With PET-MAD-S 1.6 (machine-learned potential), we obtain for TcPt$_{3}$O$_{6}$ (Cmmm, no. 65) (-1.5% biaxial strain in the (010) plane) (remark: doubtful: it relaxed to a cell whose proportions differ from the given one's by over 8%) a ΔE vs. the undeformed cell of 5.699 meV/atom and a ⟨σ$_{∥}$⟩ (tension positive) of -5.293 GPa.

Calculations on Ga$_{3}$B$_{3}$As$_{4}$Bi$_{2}$ (P3m1, no. 156) (+1.5% uniaxial strain along [11-20]) with PBEsol yield a ΔE vs. the undeformed cell of 1.649 meV/atom and a σ$_{uniaxial}$ (tensile > 0) of 1.804 GPa.

Calculations on B20 CoSi (P213) (+3% biaxial strain in the (110) plane) with N12 yield a ΔE vs. the undeformed cell of 22.41 meV/atom and a ⟨σ$_{∥}$⟩ (tension positive) of 10.86 GPa.

Calculations on ordered Mg$_{0.25}$Cd$_{0.75}$S$_{0.75}$Se$_{0.25}$ (Pmmm, no. 47) (+1.5% biaxial strain in the (100) plane) with r2SCAN yield a ΔE vs. the undeformed cell of 3.655 meV/atom and a ⟨σ$_{∥}$⟩ (tension positive) of 2.075 GPa.

With PET-OMat-S (machine-learned potential), we obtain for Zr$_{5}$BSn$_{3}$ (P6$_{3}$/mcm, no. 193) (-1% uniaxial strain along [1-100]) a ΔE vs. the undeformed cell of 1.266 meV/atom and a σ$_{uniaxial}$ (tensile > 0) of -1.990 GPa.

With r2SCAN, we obtain for Ba$_{3}$In$_{2}$As$_{2}$P$_{2}$ (Cm, no. 8) (+0.75% biaxial strain in the (001) plane) a ΔE vs. the undeformed cell of 0.703 meV/atom and a ⟨σ$_{∥}$⟩ (tension positive) of 0.573 GPa.

With r2SCAN, we obtain for Lu$_{3}$ScSb$_{4}$ (Pm-3m, no. 221) (+3% uniaxial strain along [111], other dimensions held) (remark: doubtful) a ΔE vs. the undeformed cell of 5.844 meV/atom.

Calculations on Cu$_{3}$Sn (P6$_{3}$/mmc, no. 194) (+1.2% biaxial strain in the (11-20) plane) with PET-MAD-S 1.6 (machine-learned potential) yield a ΔE vs. the undeformed cell of 1.960 meV/atom and a ⟨σ$_{∥}$⟩ (tension positive) of 1.819 GPa.

Calculations on Pb$_{2}$CdSnS$_{4}$ (P4mm, no. 99) (+1.5% biaxial strain in the (001) plane) with PBEsol yield a ΔE vs. the undeformed cell of 4.368 meV/atom and a ⟨σ$_{∥}$⟩ (tension positive) of 2.033 GPa.

Calculations on B5N3As2 (Cm) (+2% biaxial strain in the (001) plane) with GFN1-xTB (tight binding) yield a ΔE vs. the undeformed cell of 10.99 meV/atom and a ⟨σ$_{∥}$⟩ (tension positive) of 9.797 GPa.

With r2SCAN+D3(BJ), we obtain for Ga$_{2}$Te$_{5}$ (Cmc2$_{1}$, no. 36) (-0.8% uniaxial strain along [100]) a ΔE vs. the undeformed cell of 0.455 meV/atom and a σ$_{uniaxial}$ (tensile > 0) of -0.500 GPa.

Calculations on K$_{2}$SrCd$_{2}$Te$_{4}$ (C2/m, no. 12) (-2.4% biaxial strain in the (010) plane) with r2SCAN yield a ΔE vs. the undeformed cell of 5.782 meV/atom and a ⟨σ$_{∥}$⟩ (tension positive) of -0.994 GPa.

Calculations on C7H6ClN3O4S2 (P1) (+1.5% biaxial strain in the (001) plane) with rVV10 yield a ΔE vs. the undeformed cell of 0.385 meV/atom and a ⟨σ$_{∥}$⟩ (tension positive) of 0.387 GPa.

Calculations on tetragonal CaTiO3 (I4/mcm) (-0.75% uniaxial strain along [110]) with r2SCAN+D3(BJ) yield a ΔE vs. the undeformed cell of 0.600 meV/atom and a σ$_{uniaxial}$ (tensile > 0) of -2.336 GPa.

With r2SCAN, we obtain for ordered Al$_{0.5}$In$_{0.5}$B$_{4}$P$_{3}$Sb$_{2}$ (Pm, no. 6) (+2% uniaxial strain along [010], other dimensions held) a ΔE vs. the undeformed cell of 4.276 meV/atom and a σ$_{uniaxial}$ (tensile > 0) of 4.181 GPa.

With r2SCAN, we obtain for YScTaNbO$_{8}$ (P2, no. 3) (+3% uniaxial strain along [100]) a ΔE vs. the undeformed cell of 6.170 meV/atom and a σ$_{uniaxial}$ (tensile > 0) of 5.763 GPa.

Calculations on ordered In$_{2}$Al$_{0.5}$Ga$_{2.5}$As$_{4}$Bi (C2, no. 5) (+2.25% shear strain between [010] and [100]) with PET-MAD-S 1.6 (machine-learned potential) yield a ΔE vs. the undeformed cell of 1.620 meV/atom and a tangential stress of 0.881 GPa.

Calculations on BaZnO$_{2}$ (P3$_{1}$21, no. 152) (-2.4% biaxial strain in the (10-10) plane) with PET-MAD-S 1.6 (machine-learned potential) yield a ΔE vs. the undeformed cell of 7.655 meV/atom and a ⟨σ$_{∥}$⟩ (tension positive) of -3.071 GPa.

Calculations on NbNi (Pmma) (-1.2% uniaxial strain along [001]) with PET-OMat-S (machine-learned potential) yield a ΔE vs. the undeformed cell of 1.184 meV/atom and a σ$_{uniaxial}$ (tensile > 0) of -2.083 GPa.

Calculations on ordered Ga$_{0.75}$Al$_{0.25}$Se$_{0.75}$S$_{0.25}$ (P3m1, no. 156) (+0.75% biaxial strain in the (0001) plane) with PET-MAD-S 1.6+D3(BJ) (machine-learned potential) yield a ΔE vs. the undeformed cell of 1.051 meV/atom and a ⟨σ$_{∥}$⟩ (tension positive) of 0.931 GPa.

Calculations on Li$_{6}$UO$_{6}$ (R-3m, no. 166) (+2% uniaxial strain along [1-100]) with BEEF-vdW yield a ΔE vs. the undeformed cell of 1.846 meV/atom and a σ$_{uniaxial}$ (tensile > 0) of 2.147 GPa.

With r2SCAN, we obtain for CrSn$_{2}$ (P6$_{2}$22, no. 180) (-1.5% biaxial strain in the (0001) plane) (remark: doubtful) a ΔE vs. the undeformed cell of 4.052 meV/atom and a ⟨σ$_{∥}$⟩ (tension positive) of -1.982 GPa.

With r2SCAN+D3(BJ), we obtain for SbAlCl$_{6}$ (C2/m, no. 12) (-1% biaxial strain in the (010) plane) a ΔE vs. the undeformed cell of 0.430 meV/atom and a ⟨σ$_{∥}$⟩ (tension positive) of -0.119 GPa.

With PET-MAD-S 1.6 (machine-learned potential), we obtain for SrPtCuGa$_{2}$ (P4/nmm, no. 129) (+1% biaxial strain in the (001) plane) a ΔE vs. the undeformed cell of 1.017 meV/atom and a ⟨σ$_{∥}$⟩ (tension positive) of 0.833 GPa.

With MACE-MPA-0 (machine-learned potential), we obtain for MgTiCdGa (Pmmm, no. 47) (-1% biaxial strain in the (010) plane) a ΔE vs. the undeformed cell of 1.559 meV/atom and a ⟨σ$_{∥}$⟩ (tension positive) of -1.430 GPa.

With MACE-MPA-0 (machine-learned potential), we obtain for LaNiO$_{2}$ (P4/mmm, no. 123) (+2.4% uniaxial strain along [001]) a ΔE vs. the undeformed cell of 2.716 meV/atom and a σ$_{uniaxial}$ (tensile > 0) of 2.297 GPa.

Calculations on Ba$_{4}$Ta$_{2}$O$_{9}$ (P6$_{3}$/m, no. 176) (+1.2% uniaxial strain along [1-100]) with SevenNet-l3i5 (machine-learned potential) yield a ΔE vs. the undeformed cell of 0.714 meV/atom and a σ$_{uniaxial}$ (tensile > 0) of 1.064 GPa.

With PET-OMat-S (machine-learned potential), we obtain for rhombohedral V$_{2}$O$_{3}$ (+1.12% shear strain between [0001] and [11-20]) a ΔE vs. the undeformed cell of 0.342 meV/atom and a tangential stress of 0.871 GPa.

With HSE06, we obtain for La$_{5}$Y$_{3}$Sb$_{8}$ (R-3m, no. 166) (+2.25% biaxial strain in the (0001) plane) a ΔE vs. the undeformed cell of 9.434 meV/atom and a ⟨σ$_{∥}$⟩ (tension positive) of 2.050 GPa.

Calculations on NbMo$_{8}$ (I4/mmm, no. 139) (-0.5% biaxial strain in the (001) plane) with MACE-MPA-0 (machine-learned potential) yield a ΔE vs. the undeformed cell of 1.482 meV/atom and a ⟨σ$_{∥}$⟩ (tension positive) of -3.000 GPa.

With PET-OMAD-S (machine-learned potential), we obtain for ordered CdBe$_{2}$Se$_{1.5}$Te$_{1.5}$ (P3m1, no. 156) (+2.4% biaxial strain in the (0001) plane, other dimensions held) a ΔE vs. the undeformed cell of 9.692 meV/atom and a ⟨σ$_{∥}$⟩ (tension positive) of 2.682 GPa.

With PET-MAD-S 1.6+D3(BJ) (machine-learned potential), we obtain for CuC$_{2}$N$_{3}$ (Cmcm, no. 63) (+1.2% shear strain between [001] and [100]) a ΔE vs. the undeformed cell of 0.020 meV/atom and a tangential stress of 0.037 GPa.